DFT results

We ran DFT (r2SCAN) on a (101̄0)-oriented film of AuZnGa (thickness: approx. 12 Å, indexing: ordered cell) and found that its work function is 4.68 eV.
When a (110)-oriented film of Ca (thickness of about 14 Å, with substitution of the outermost Ca by Sr) is calculated with AM05, the work function is 2.52 eV.
We ran DFT-PBE on the (110) surface of IrPd in P4/mmm (5.8 Å film) and found that its work function is 5.17 eV.
When the MnP-type PtSi(1 0 0) surface (film thickness 8.4 Å) is calculated with optB88-vdW, the work function is 5.01 eV. Experimentally, PtSi (Pnma) has a work function of 5.4 eV (approximate mid-value of reported values).
When the Ga(0 0 1) surface in Cmce (film thickness 11.6 Å) is calculated with DFT-PBEsol, the work function is 4.18 eV. In experiments on Ga (Cmce), the work function is 4.1 eV.
When the C40 TaGe₂(0001) surface (film thickness 9.0 Å) is calculated with DFT-PBEsol, the work function is 4.41 eV.
When Ta_Mo in a sheet of MoS₂ (1-in-12 replacement) is calculated with DFT-PBE, the work function is 5.88 eV.
When the TiHfCN(1 1 0) surface in P4/mmm (film thickness 9.0 Å) is calculated with DFT (LDA), the work function is 3.45 eV.
When the NiAs-type TiAs(112̄0) surface in P6₃/mmc (film thickness 5.4 Å) is calculated with DFT-PBEsol, the work function is 4.25 eV.
We ran DFT (r2SCAN) on the (010) surface of PtNiSi2 in Pmc21 (17.3 Å film) and found that its work function is 4.70 eV.
When the V₂HfTa₂C₅(0 1 0) surface in Immm (film thickness 6.6 Å) is calculated with DFT (r2SCAN), the work function is 3.49 eV.
We ran DFT-PBEsol on the (1 1 0) facet of tetrataenite (NiFe) (film thickness 8.7 Å) and found that its work function is 4.72 eV.